DFT results

crystal; system; functional; remark; result
zinc-blende GeSi; Co_i; DFT-HSE06; this charge state isn't settled; nearest-neighbour Co–Si distance, charge state +1 2.42 Å
amorphous ternary oxide containing indium and zinc in a mole ratio of 1 to 2; "O atom (neighbours Zn at 1.89 Å (which has 2 O), Zn at 2.00 Å (4 O), Zn at 2.00 Å (4 O), Zn at 2.02 Å (4 O); 3.13 Å from the defect) at an O vacancy (charge +1; the missing O was bonded to 1 In and 3 Zn; nearest metals Zn at 1.9 Å, Zn at 2.5 Å, In at 2.5 Å, Zn at 2.7 Å and Zn at 3.0 Å)"; LAK on r²SCAN geometries; "not checked against measurements; a learned potential made the glass; this form is never the stable one in HSE06"; "one-third of the trace of the ¹⁷O hyperfine tensor -34.0 MHz; smallest-magnitude principal component of the oxygen-17 hyperfine interaction -24.0 MHz; intermediate-magnitude principal value of the ¹⁷O hyperfine tensor -24.2 MHz; largest-magnitude ¹⁷O A-tensor principal component -53.7 MHz"